Calculated properties

| Formula | Space group | Functional | R(450 nm) [%] | R(550 nm) [%] | R(633 nm) [%] | R(650 nm) [%] |
|---|---|---|---|---|---|---|
| Sr4YS5 | I4/m | r2SCAN+rVV10 | 12 | 8 | 5 | 4 |
| orthorhombic Ge1 Mn4 V3 | Pmmm | r²SCAN | 50 | 50 | 53 | 53 |
| PdTe | Imm2 | r²SCAN | 55 | 66 | 72 | 72 |
| Y6AgAu5 | Cmmm | r²SCAN | 30 | 37 | 52 | 56 |